Calculated properties

A Ga$_{\mathrm{Sn}}$ center in UPt$_2$Sn [P6$_3$/mmc, hexagonal] (1 out of 8) was studied in optB86b-vdW+SOC, where its D(E) averaged from about 0.4 eV below to about 0.4 eV above E$_F$ equals 1.603 states/eV per atom, its net μ$_{spin}$ per cell equals 6.299 μB, its highest spin moment of any atom equals 0.888 μB and its max. abs. orbital moment on a single atom equals 0.945 μB.